r2SCAN on HSE06 geometries predicts that a pair made of tantalum substituting for hafnium and lutetium substituting for hafnium in baddeleyite-type hafnium dioxide (charge -1, spin 1/2, about C1 symmetry, nucleus: O with 1 Ta at 2.03 Å and 2 Hf at 2.07 to 2.12 Å, 2.03 Å from the atom with the most spin) (remark: in a test radical the isotropic part was over 25% off the all-electron value) has an isotropic ¹⁷O hyperfine coupling a of 0.10 MHz and an axial ¹⁷O hyperfine coupling b (A∥ = a + 2b) of -2.98 MHz. r2SCAN on HSE06 geometries predicts that a pair made of yttrium substituting for aluminum and yttrium substituting for aluminum in α-aluminium oxide (charge +2, spin 1, about C1 symmetry, nucleus: O with 3 Al at 1.85 to 1.90 Å and 1 Y at 2.15 Å, 2.28 Å from the atom with the most spin) (remark: in a test radical the isotropic part was over 25% off the all-electron value) has an isotropic ¹⁷O hyperfine coupling a of -17.8 MHz and an axial ¹⁷O hyperfine coupling b (A∥ = a + 2b) of -14.0 MHz. PBEsol on HSE06 geometries predicts that technetium substituting for zirconium in monoclinic zirconium oxide in P2<sub>1</sub>/c, monoclinic (charge +1, spin 1, about C1 symmetry, nucleus: O with 1 Tc at 2.05 Å and 3 Zr at 2.18 to 2.31 Å, 2.05 Å from the atom with the most spin) has an isotropic ¹⁷O hyperfine coupling a of -1.02 MHz, an axial ¹⁷O hyperfine coupling b (A∥ = a + 2b) of -3.31 MHz, a quadrupole coupling eQVzz/h of ¹⁷O of -3.77 MHz and a net spin on the atom (in its Voronoi cell) of 0.056 electrons.